Calculated properties

Task: estimate the r2SCAN result for CuPt3Sc4 (R-3m, no. 166).
Answer: density of electronic states at εF 0.54 per eV per atom

Task: estimate the r²SCAN+rVV10 result for InPSr3 (C2/m, no. 12).
Answer: elastic modulus c46 3.0 GPa

Task: estimate the r²SCAN+rVV10 result for C10H9I3N2 (P-1, no. 2).
Answer: electron DOS mass mde 2.4 m_0, effective density of states for electrons at T = 300 K 9.5e+19 cm⁻³, energy difference between the first and second conduction bands 0.00 eV, effective hole mass 2.8 m_0, effective hole mass for density of states calculations 5.0 m_0 and valence-band effective DOS at 300 K 2.8e+20 cm⁻³

Q: What does r2SCAN give for Ti2P (P-62m)?
A: The average Bader volume per Ti atom is 11.3 Å³ and the average Bader volume per P atom is 21.5 Å³.

Task: estimate the r2SCAN result for CaCo2In5 (Immm, no. 71).
Answer: cell volume per atom 21.8 Å^3/atom

Q: What does r2SCAN give for Ba2RhCuGa6 (R-3m)?
A: The optical absorption per unit volume of a small spherical particle in water between 400 and 700 nm is 16 μm²/μm³ and the optical absorption per unit volume of a small spherical particle in water between 700 and 1350 nm is 5.1 μm²/μm³.

Q: What does r2SCAN give for CuGeU (P-6m2, no. 187)?
A: The cell volume per atom is 19.9 Å^3/atom.

Q: What does r2SCAN give for Ca4ScZn5 (P4/mmm, no. 123)?
A: The λ at the reflectance dip is 610 nm and the minimum reflectance of the dip is 43 %.

Task: estimate the r2SCAN result for Sc2SeS (R3m).
Answer: ⟨q_Bader⟩(Sc) 1.58 e, ⟨q_Bader⟩(Se) -1.41 e and ⟨q_Bader⟩(S) -1.75 e

Q: What does r2SCAN give for Ge2Pt3Sr (P6/mmm, no. 191)?
A: The theoretical bandgap energy is 0.00 eV.

Q: What does r2SCAN give for BiGa2Mg4 (I-4m2, no. 119)?
A: The plasma frequency is 3.59 eV, the RMS Fermi velocity is 7.05 ×10⁵ m/s, the product of resistivity and mean free path is 29.9 ×10⁻¹⁶ Ω m², the lowest plasma frequency ωp is 3.31 eV, the largest principal value of ωp is 4.10 eV and the best-axis ρλ is 23.7 ×10⁻¹⁶ Ω m².

Task: estimate the r2SCAN result for Sr2ZnMoO6 (C2/m).
Answer: NN Mo–O separation 1.91 angstrom, NN Zn–O separation 2.08 angstrom and NN Sr–O separation 2.52 angstrom